Calculated properties

Task: estimate the PET-MAD-S 1.6 (machine-learned potential) result for ordered GeS0.4Se0.6 (I4/mmm, no. 139).
Answer: frequency of the lowest Γ-point optical mode (negative values denote imaginary frequencies) -142.7 cm-1

Task: estimate the hybrid DFT (HSE06) result for hexagonal divanadium nitride.
Answer: volume per atom 10 Å^3/atom

Task: estimate the DFT-PBEsol result for NbMoSi2C4 (P3m1) (at 4 GPa).
Answer: frequency of the lowest Γ-point optical mode (negative values denote imaginary frequencies) 67.50 cm-1

Task: estimate the DFT (r2SCAN) result for CdTl4Sb4S (R3m, no. 160).
Answer: volume per atom 35 Å^3/atom

Task: estimate the DFT (r2SCAN) result for Cu2ZnPbSe4 (I-4, no. 82).
Answer: volume per atom 24 Å^3/atom

Task: estimate the BLYP result for TiMoRh3Co3 (P-4m2).
Answer: volume per atom 14 Å^3/atom

Task: estimate the rVV10 result for PdTeSe (P21/c) (-0.8% uniaxial strain along [010]).
Answer: volume per atom 24 Å^3/atom

Task: estimate the r²SCAN-L result for TiV2Si2C5 (P3m1, no. 156).
Answer: volume per atom 11 Å^3/atom

Q: What does r²SCAN0 give for SrAl2Si2O8 (P-3)?
A: The theoretical band gap is 7.9 eV.

Task: estimate the AM05 result for GeS2 (I-42d).
Answer: theoretical minimum direct band gap 2.654 eV

Q: What does SevenNet-l3i5 (machine-learned potential) give for CsK2Tl2H5 (C2/m) (remark: doubtful: it relaxed to a cell whose proportions differ from the given one's by over 8%)?
A: The volume per atom is 23 Å^3/atom.

Q: What does ωB97X give for GaAl2PAs2 (P3m1, no. 156)?
A: The theoretical band gap is 6.4 eV.

Q: What does RS-DDH+SOC give for RbK2TlBr4 (P2/m, no. 10) (+2.4% (001) biaxial strain)?
A: The theoretical minimum direct band gap is 5.754 eV.

Task: estimate the r²SCAN+SOC result for PdPt2Sb2 (R-3m) (-1% uniaxial strain along [1-100]).
Answer: electronic density of states near the Fermi level (within about 0.2 eV) 0.366 states/eV per atom

Q: What does rVV10 give for ordered In0.4Ga0.2Al0.4As (R3m, no. 160) (remark: doubtful: the gap is so narrow that the bands may be crossed or inverted)?
A: The theoretical minimum direct band gap is 0.041 eV.

Task: estimate the SG4 result for Ag2CuSn (Amm2, no. 38).
Answer: heat of formation 0.1 eV/atom

Task: estimate the hybrid DFT (HSE06) result for ordered In0.25Al0.75N (P3m1, no. 156) (ε_[0001] = +1%, uniaxial).
Answer: theoretical minimum direct band gap 2.480 eV

Q: What does LAK give for α-silver aluminate (-1% (0001) biaxial strain)?
A: The energy relative to the unstrained structure is 3.064 meV/atom and the ⟨σ_∥⟩ (tension positive) is -4.022 GPa.

Q: What does hybrid DFT (HSE06) give for K2MgSiTe4 (I-4)?
A: The electron effective mass is 0.96 mₑ.

Q: What does hybrid DFT (HSE06) give for Zn2SnSiAs4 (I-4)?
A: The max. Γ phonon freq. (computed cell) is 386.0 cm-1.

Q: What does PET-MAD-S 1.6 (machine-learned potential) give for KMgBiCl6 (P312, no. 149)?
A: The modulus of rigidity (Hill average) is 7.05 GPa, the Hill Young's modulus E_H is 18.53 GPa, the stiffness matrix element C11 is 37.06 GPa, the stiffness matrix element C12 is 20.46 GPa, the stiffness matrix element C13 is 11.21 GPa and the stiffness matrix element C33 is 14.53 GPa.

Task: estimate the hybrid DFT (HSE06) result for TiAgZn2 (Fm-3m, no. 225) (at the lattice parameters of ZrAgZn2).
Answer: frequency of the lowest Γ-point optical mode (negative values denote imaginary frequencies) 114.6 cm-1

Task: estimate the WC result for β-ZrSi (Cmcm).
Answer: electronic density of states near the Fermi level (within about 0.2 eV) 0.289 states/eV per atom

Q: What does DFT-PBEsol give for CoPdAg2In (P3m1, no. 156)?
A: The K_0 is 113 GPa.